{"compound": "Ta at the Σ11 (113)[1-10] symmetric tilt grain boundary in bcc Mo", "system": "1.01 solute atoms per nm²", "method": "DFT-PBEsol", "remark": "the same calculation in r2SCAN missed its lab check", "segregation energy at the most favorable segregation site, referenced to the lowest-energy bulk Mo site (negative means segregation is favorable) [eV]": -0.42}